According to DFT (r2SCAN), titanium(III) oxyfluoride (TiOF) (space group Pmmn) has a polarization contrast in reflectance at 633 nm of 63 points.
At the DFT (r2SCAN) level, Y5GeTe5 (space group C2/m) shows a polarization contrast in reflectance at 633 nm of 5 points, an imaginary part of the interband dielectric function averaged over 800–2500 nm of 2.2, an average 700–1350 nm optical absorption per particle volume for a small spherical nanoparticle in water of 3.8 μm² per μm³ and an average 400–700 nm optical absorption per particle volume for a small spherical nanoparticle in water of 9.3 μm² per μm³.
At the DFT (r2SCAN) level, Li2CuSn (space group F-43m) shows a polarization contrast in reflectance at 633 nm of 0 points, an imaginary part of the interband dielectric function averaged over 800–2500 nm of 7.4, an average 700–1350 nm optical absorption per particle volume for a small spherical nanoparticle in water of 2.5 μm² per μm³ and an average 400–700 nm optical absorption per particle volume for a small spherical nanoparticle in water of 29.3 μm² per μm³.
According to DFT (r2SCAN), perovskite SrRhO3 (space group Pnma) has a polarization contrast in reflectance at 633 nm of 2 points, an imaginary part of the interband dielectric function averaged over 800–2500 nm of 8.8, an average 700–1350 nm optical absorption per particle volume for a small spherical nanoparticle in water of 4.9 μm² per μm³ and an average 400–700 nm optical absorption per particle volume for a small spherical nanoparticle in water of 28.8 μm² per μm³.
According to DFT (r2SCAN), Ruddlesden–Popper Sr4V3O10 has a polarization contrast in reflectance at 633 nm of 3 points and a CIELAB a* − b* of 13.8.
At the DFT (r2SCAN) level, Sr4Nb3O10 (space group I4/mmm) shows a polarization contrast in reflectance at 633 nm of 31 points, an imaginary part of the interband dielectric function averaged over 800–2500 nm of 9.3, an average 700–1350 nm optical absorption per particle volume for a small spherical nanoparticle in water of 51.0 μm² per μm³ and an average 400–700 nm optical absorption per particle volume for a small spherical nanoparticle in water of 6.5 μm² per μm³.
According to DFT (r2SCAN), CaTaN2 (space group R-3m) has a polarization contrast in reflectance at 633 nm of 14 points, an imaginary part of the interband dielectric function averaged over 800–2500 nm of 1.5, an average 700–1350 nm optical absorption per particle volume for a small spherical nanoparticle in water of 18.65 μm² per μm³ and an average 400–700 nm optical absorption per particle volume for a small spherical nanoparticle in water of 18.7 μm² per μm³.
At the DFT (r2SCAN) level, Y2ZrN3 (space group C2/m) shows a polarization contrast in reflectance at 633 nm of 9 points, an imaginary part of the interband dielectric function averaged over 800–2500 nm of 1.45, an average 700–1350 nm optical absorption per particle volume for a small spherical nanoparticle in water of 35.9 μm² per μm³ and an average 400–700 nm optical absorption per particle volume for a small spherical nanoparticle in water of 9.4 μm² per μm³.
According to r2SCAN+rVV10, MgZr5N6 (space group P-3m1) has a polarization contrast in reflectance at 633 nm of 4 points.
According to DFT (r2SCAN), spinel LiTi2O4 (space group Fd-3m) has a polarization contrast in reflectance at 633 nm of 0 points, an imaginary part of the interband dielectric function averaged over 800–2500 nm of 5.8, an average 700–1350 nm optical absorption per particle volume for a small spherical nanoparticle in water of 21.5 μm² per μm³ and an average 400–700 nm optical absorption per particle volume for a small spherical nanoparticle in water of 0.8 μm² per μm³.
According to DFT (r2SCAN), YZr4N6 (space group C2/m) has a polarization contrast in reflectance at 633 nm of 1 points, an imaginary part of the interband dielectric function averaged over 800–2500 nm of 3.8, an average 700–1350 nm optical absorption per particle volume for a small spherical nanoparticle in water of 16.0 μm² per μm³ and an average 400–700 nm optical absorption per particle volume for a small spherical nanoparticle in water of 7.0 μm² per μm³.
According to DFT (r2SCAN), Sr3CrS5 (space group P63/mcm) has a polarization contrast in reflectance at 633 nm of 13 points, an imaginary part of the interband dielectric function averaged over 800–2500 nm of 0.2, an average 700–1350 nm optical absorption per particle volume for a small spherical nanoparticle in water of 10.3 μm² per μm³ and an average 400–700 nm optical absorption per particle volume for a small spherical nanoparticle in water of 7.0 μm² per μm³.
At the DFT (PBEsol) level, Sc3TiN4 (space group Cmmm) (wavelength: 633, thickness: 10) shows a polarization contrast in reflectance at 633 nm of 4 points, an average 400–700 nm optical absorption per particle volume for a small spherical nanoparticle in water of 8.8 μm² per μm³, an average 700–1350 nm optical absorption per particle volume for a small spherical nanoparticle in water of 19.7 μm² per μm³ and an imaginary part of the interband dielectric function averaged over 800–2500 nm of 1.1.
According to DFT (PBEsol), LiCu2Ge (space group Fm-3m) (wavelength: 633, thickness: 10) has a polarization contrast in reflectance at 633 nm of 0 points and a CIELAB a* − b* of 19.2.
According to r2SCAN+rVV10, LiY3Te4 (space group R-3m) has a polarization contrast in reflectance at 633 nm of 3 points, an imaginary part of the interband dielectric function averaged over 800–2500 nm of 11.5, an average 700–1350 nm optical absorption per particle volume for a small spherical nanoparticle in water of 22.3 μm² per μm³ and an average 400–700 nm optical absorption per particle volume for a small spherical nanoparticle in water of 7.6 μm² per μm³.
At the DFT (r2SCAN) level, Heusler Co2MnSb (space group Fm-3m) shows a polarization contrast in reflectance at 633 nm of 0 points, an imaginary part of the interband dielectric function averaged over 800–2500 nm of 1.7, an average 700–1350 nm optical absorption per particle volume for a small spherical nanoparticle in water of 10.3 μm² per μm³ and an average 400–700 nm optical absorption per particle volume for a small spherical nanoparticle in water of 6.4 μm² per μm³.